Computed values

Task: estimate the r²SCAN result for the VNi2/O-terminated diamond(110) metal-semiconductor junction.
Answer: γ_int -3.71 J/m2

Q: What does r²SCAN with HSE06 band edges give for Sc3Os/a-ZrO2 (remark: a learned potential made the glass; doubtful)?
A: The Schottky barrier height for holes is 4.347 eV.

Q: What does a dielectric-dependent hybrid + spin-orbit coupling give for the SrZr0.5Ti0.5O3–PbSnO3 heterointerface (substrate: PbSnO3(001)) (remark: this method failed a lab check: barrier for electrons)?
A: The conduction band offset of PbSnO3 with respect to SrZr0.5Ti0.5O3 is -0.705 eV.

Task: estimate the r²SCAN+rVV10 result for I-42d CuInS2(110) on F-43m CuBr(110).
Answer: ideal work of separation 0.80 J/m2, d_min across the interface 2.18 angstrom and interfacial dipole step Δ_dip -0.10 eV

Q: What does HSE06 with r²SCAN's spin-orbit shift give for 1L-WSTe/1L-WSSe?
A: The theoretical band gap of WSSe is 1.904 eV and the theoretical band gap of WSTe is 1.649 eV.

Q: What does r²SCAN give for TaNi2Ga on GaAs(001)?
A: The γ_int is 0.94 J/m2.

Task: estimate the r²SCAN with HSE06 band edges result for V3Pt on AlGaAs2(110) (remark: this method failed its lab check).
Answer: Schottky barrier height for electrons 0.75 eV and Schottky barrier height for holes 0.99 eV

Q: What does r²SCAN+rVV10 with HSE06 band edges give for a R32 Ni3S2(01-12)/R3m RbIO3(11-20) Schottky contact (remark: this method failed a lab check: a barrier's change between two metals on one substrate)?
A: The Schottky barrier height for electrons is 1.08 eV and the Schottky barrier height for holes is 2.51 eV.

Q: What does r²SCAN+rVV10 with HSE06 band edges give for Ag(111) on TiO2-ended SrTiO3(001) (cubic perovskite structure)?
A: The Schottky barrier height for electrons is 0.26 eV.

Q: What does r²SCAN with HSE06 band edges give for the Rh/SiGe(110) metal-semiconductor junction?
A: The Schottky barrier height for electrons is 0.72 eV and the Schottky barrier height for holes is 0.32 eV.

Task: estimate the r²SCAN result for Tl on ZnTe(001).
Answer: γ_int 0.18 J/m2

Q: What does r²SCAN give for interfacial Cl interstitial, Ti5Si3(0001) on Si0.5Ge0.5(111) (0.63×10¹⁴ per cm²) (remark: an idealized interface; this method failed its lab check)?
A: The dopant-induced shift of the electron Schottky barrier is -0.01 eV.

Task: estimate the r²SCAN+rVV10 result for I-4 Cu2ZnSnSe4(100) on F-43m AlAs(100).
Answer: work of separation W_sep 2.42 J/m2, minimum atom–atom distance between film and substrate 2.35 angstrom and interface dipole (ID) -0.14 eV

Task: estimate the r²SCAN+rVV10 result for Fm-3m CdO(100) on Fm-3m Li2O(111).
Answer: work of separation W_sep 0.70 J/m2, minimum atom–atom distance between film and substrate 2.02 angstrom and interface dipole (ID) 1.04 eV

Task: estimate the HSE06 + spin-orbit coupling result for the CdS–Hg0.4375Cd0.5625S heterointerface (substrate: InP(110)).
Answer: conduction band offset of Hg0.4375Cd0.5625S with respect to CdS -0.513 eV, valence band offset of CdS with respect to Hg0.4375Cd0.5625S -0.305 eV, theoretical band gap of CdS 2.087 eV and theoretical band gap of Hg0.4375Cd0.5625S 1.268 eV

Task: estimate the r²SCAN result for the TiSi2/CdS(0001) metal-semiconductor junction.
Answer: γ_int 0.72 J/m2